orthorhombic Pt4 Si4 Ti3 (space group Immm) was studied in r2SCAN, where its density of states within about 0.4 eV of the Fermi level equals 0.470 states/eV per atom, its shear modulus (Hill average) equals 83.42 GPa, its Young's modulus (Hill average) equals 219.8 GPa, its Poisson's ratio (Hill average) equals 0.317, its longitudinal speed of sound in a polycrystal equals 5.494 km/s and its transverse speed of sound in a polycrystal equals 2.841 km/s.